{"compound": "orthorhombic Ga3Al2AsSb4", "space_group": "Imm2, No. 44", "method": "HSE06 hybrid DFT", "volume [Å³ per atom]": 27.8}
{"compound": "tetragonal Hf4SbAs3Bi4", "space_group": "I4mm, No. 107", "method": "GGA-PBEsol", "volume [Å³ per atom]": 23.8}
{"compound": "NiAs-type TiS", "method": "GGA-PBEsol", "remark": "without LO-TO splitting", "highest zone-center phonon [cm⁻¹]": 362}
{"compound": "BeCdHgTe3", "space_group": "P3m1", "method": "GGA-PBEsol", "elastic Debye temperature [K]": 174.8}
{"compound": "tetragonal Ti2VSn", "space_group": "P4/mmm, No. 123", "method": "optB86b-vdW", "density of states within about 0.2 eV of the Fermi level [states/eV per atom]": 0.824, "mean Fermi velocity [10⁵ m/s]": 2.915}
{"compound": "BaRh2GaAs", "space_group": "I4mm", "method": "GGA-PBEsol", "formation energy [eV per atom]": -0.78}
{"compound": "rhombohedral Sb", "system": "under biaxial strain of +1% in the (11-20) plane, other dimensions fixed", "method": "HSE06 hybrid DFT", "remark": "doubtful: the k-mesh, or the interpolation on it, may be too coarse", "density of states within about 0.2 eV of the Fermi level [states/eV per atom]": 0.045}
{"compound": "monoclinic ScNb2Pt6Ni3", "space_group": "C2/m, No. 12", "method": "SevenNet-l3i5 (machine-learned potential)", "shear modulus (Hill average) [GPa]": 55.16, "Young's modulus (Hill average) [GPa]": 151.9, "highest zone-centre vibration of the computed cell [cm⁻¹]": 240.5, "energy of mixing from ScPt2Ni and NbPt2Ni in the P4/mmm structure [meV/atom]": -23.64, "Poisson's ratio (Hill average)": 0.377, "longitudinal speed of sound in a polycrystal [km/s]": 4.390}